a single Al adatom at an A step (with a square microfacet), with Ti in every second site of its edge, of Al(111) was studied in transition-state theory on r²SCAN+rVV10 with PBEsol's prefactor (remark: this method missed its lab check on barriers; the slab's magnetism may be an artefact; the added element's arrangement is assumed), where its rate constant k(25 °C) per path for hops along the step's lower edge equals 59 s⁻¹, its rate constant k(100 °C) per path for hops along the step's lower edge equals 9700 s⁻¹, its rate constant k(250 °C) per path for hops along the step's lower edge equals 3.2e+06 s⁻¹ and its rate constant k(400 °C) per path for hops along the step's lower edge equals 8.2e+07 s⁻¹.